Computed values

According to RPBE//r2SCAN+rVV10, the reaction H(surface) + 1/2 Cl2(g) → Cl(surface) + 1/2 H2(g) on 4H-SiC(000$\bar{1}$) with a full H monolayer on the surface C atoms, after 3.1 nm⁻² of the H have been replaced by Cl (A = 0.98 nm² per surface cell) (remark: r2SCAN+rVV10 missed its lab check on metals; on the hexagonally stacked one of this polytype's two terraces) has a mean reaction energy between zero coverage and this coverage of 0.08 eV. At the r2SCAN+rVV10 level, the reaction Zr-O + H2 → Zr-H + H-O of one molecule with one Zr-O bond in amorphous phase of Zr$_2$Al$_2$O$_7$ (one representative bond of length 2.21 Å between the attacked Zr (bound to 7 O) and the departing O (bound to 2 Al and 1 Zr, at 97° and 139° to the bond)) (remark: not checked against measurements; a learned potential made the glass; the search is unsure in glasses with a metal) shows an energy of the pre-reaction complex relative to the gas-phase molecule and the bare glass of 1.08 eV. According to r2SCAN meta-GGA, interstitial potassium diffusion in anatase (titania) (path: the lowest for long-range travel, charge +1) (remark: it may have changed its form; not checked against measurements) has a hopping barrier for (001) biaxial strain of +2% of 0.832 eV. At the HSE06 hybrid DFT level, the oxygen–aluminum complex (O$_\text{C}$–Al$_\text{C}$) in diamond (carbon) (charge -2, spin 1/2, about C1 symmetry, nucleus: C with 1 O at 1.29 Å and 3 C at 1.50 to 1.53 Å, 3.0 Å from the atom with the most spin) shows an isotropic HFCC for ¹³C of 26.9 MHz, a dipolar part of the ¹³C hyperfine interaction, (A∥ − A$_{iso}$)/2 of 4.49 MHz, an atomic spin population (Voronoi partitioning) of 0.029 electrons, a s-projected spin magnetization within the atom's PAW sphere of 0.004 electrons and a p-orbital spin population in the atom's PAW sphere of 0.017 electrons. At the r2SCAN on HSE06 geometries level, the niobium–fluorine complex (Nb$_\text{Hf}$–F$_\text{O}$) in monoclinic hafnium dioxide (charge +1, spin 1/2, on the O site with 3 Hf at a mean 2.08 Å, about C1 symmetry, nucleus: Hf with 7 O at 2.04 to 2.25 Å, 3.37 Å from the atom with the most spin) shows an atomic spin population (Voronoi partitioning) of 0.003 electrons. At the rev-vdW-DF2 level, the CH$_3$CH(CH$_3$)OH* → CH$_3$C(CH$_3$)OH* + H* step on the (0001) facet of Ru precovered with 1.3 DMPD per nm² (1.59 nm² cell, dmpd: 2,4-dimethylpentadienyl) (remark: this method missed its lab check on clean surfaces' barriers; any barrier to entering the layer is left out) shows a transition-state energy relative to the gas-phase reactant of 0.05 eV. According to HSE06 hybrid DFT, the titanium–boron complex (Ti$_\text{Mg}$–B$_\text{Mg}$) in B1 magnesia (charge +1, spin 1, about C1 symmetry, nucleus: B with 3 O at 1.39 to 1.40 Å and 3 Mg at 2.40 to 2.46 Å, part of the defect, 3.13 Å from the atom with the most spin) has an e²qQ/h for ¹¹B of 3.50 MHz, an asymmetry of the EFG tensor of 0.04, an atomic spin population (Voronoi partitioning) of 0.012 electrons, a s-projected spin magnetization within the atom's PAW sphere of 0.003 electrons and a p-orbital spin population in the atom's PAW sphere of 0.007 electrons. At the PBEsol on HSE06 geometries level, Sr on Hf's site next to Sr on Hf's site in HfZrO4 (Pc) (polar orthorhombic phase, Hf and Zr in alternate (001) planes, charge -1, spin 1/2, about C1 symmetry, nucleus: Sr with 8 O at 2.22 to 2.70 Å, part of the defect, 2.28 Å from the atom with the most spin) (remark: this charge is never the stable one) shows an atomic spin population (Voronoi partitioning) of 0.026 electrons. According to r2SCAN with a full core hole, an O atom (neighbours Ga at 1.82 Å (which has 5 O), In at 2.15 Å (6 O), In at 2.30 Å (6 O), In at 2.53 Å (6 O)) in amorphous 2:1:1 indium-gallium-zinc oxide (defect-free, melt-quenched sample 8, broadened by 1 eV, energy scale aligned to the experimental peak of ZnO) (remark: such values missed their lab check; a learned potential made the glass) has a photon energy at which the O K-edge absorption cross section first reaches 0.25 Mb of 531.94 eV, a spectral centroid E$_c$ of the oxygen K-edge absorption in the range 528 to 548 eV of 538.55 eV, a 1st peak energy in O K-XANES (of 3 peaks) of 533.5 eV, an O K-edge absorption peak energy (2nd of 3 peaks) of 538.5 eV and a position of the 3rd of 3 oxygen K-edge X-ray absorption peaks of 545.5 eV. According to optB88-vdW on rev-vdW-DF2 geometries, an ordered monolayer of C6H6O (R-OH → RO* + ½ H2, R = phenyl) on bare Al(111) (remark: not checked against measurements; a thicker slab binds a little more weakly; a small difference, which magnifies errors) has a reaction energy ΔE$_r$ per molecule inserted into the monolayer (from 3.63 to 4.15 molecules/nm², negative if downhill) of -1.8 eV and a reaction energy ΔE$_r$ per molecule inserted into the monolayer (from 4.15 to 4.84 molecules/nm², negative if downhill) of -2.1 eV. At the r2SCAN meta-GGA level, an O atom (bonded to 1 Ga and 2 Zn at 1.80 to 1.95 Å) in amorphous 2:1:2 indium-gallium-zinc oxide (no defects, quench #6) (remark: such values missed their lab check; a learned potential made the glass; the sign means little, as η is near 1) shows a C_Q (e²qQ/h) of ¹⁷O of 3.68 MHz and an asymmetry η$_Q$ of the quadrupole coupling tensor of 0.99. At the r2SCAN+rVV10 on rev-vdW-DF2 geometries level, an ordered monolayer of the carboxylic acid C7H6O2 (R-COOH → RCOO* + H*, R = phenyl, H* on a surface anion) on bare wurtzite ZnO(10-10) (2.98 molecules per nm², 1 per cell) (remark: not checked against measurements) shows a reaction energy per molecule relative to the uncoated surface and gas-phase molecules (negative = favorable) of -2.91 eV. At the rev-vdW-DF2//r2SCAN+rVV10 level, the reaction Y* + 3 F* + 2 CO(g) → Y vacancy + YF3(CO)2(g) at a top Y atom (originally bonded to 3 O and 3 F) on surface-fluorinated bixbyite Y$_2$O$_3$(111) (F coverage: 3.1 atoms/nm²) (A = 1.94 nm² per surface cell) (remark: not checked against measurements) shows an overall energy of reaction per atom etched of 6.91 eV. According to harmonic transition-state theory on optB88-vdW//rev-vdW-DF2, the reaction HCl* → Cl* + H* on Si-terminated IrSi(011) (axes b < a < c) precovered with 12.7 F per nm² (1.57 nm² cell) (remark: the same calculation in rev-vdW-DF2 missed its lab check on clean surfaces' barriers; the layer has a lower arrangement that the search missed; the surface itself rearranges; counts from the reactant's rearranged layer; the search may have missed a lower arrangement of the layer; may include a further rebuilding of the surface; the layer is metastable; any barrier to entering the layer is left out; only an estimate, as no saddle converged) has a log10(reaction probability per collision from the gas) at 300 °C, site blocking by the layer ignored of -2.6. At the HSE06 hybrid DFT level, interstitial Si near the interface of SiO2 on Si3N4 (2.4 Å into the amorphous Si3N4 from interface 1, bonded to 2 N + 1 O + 1 Si at charge +2, bonded to 2 N + 1 Si at charge -2) (remark: one site in one model; shallow levels aren't counted; includes a wider rearrangement of the stack; the defect moves or rebonds away from this site; its depth differs with its charge) shows a stable charge state at the a-Si$_3$N$_4$ VBM of 2 e and a charge state of lowest formation energy at the conduction band minimum of amorphous Si$_3$N$_4$ of -2 e. According to HSE06 on r2SCAN geometries, an O atom (neighbours Ga at 1.89 Å (which has 5 O), Zn at 2.01 Å (4 O), In at 2.20 Å (5 O), In at 2.21 Å (5 O); 2.87 Å from the defect) at an O vacancy with one H 2.9 Å away (charge 0; as H on metal; the missing O was bonded to 3 In; the metals nearest to the vacant site are In at 2.1 Å, In at 2.5 Å, In at 2.6 Å, Ga at 2.7 Å and Ga at 3.1 Å) in amorphous 2:1:3 indium-gallium-zinc oxide (remark: a learned potential made the glass; the structure isn't a minimum in HSE06; it may ionize in a larger cell; this form is never the stable one in HSE06) has a s-projected atomic spin population (PAW sphere) of 0.008 electrons and a p-orbital spin population in the atom's PAW sphere of 0.054 electrons.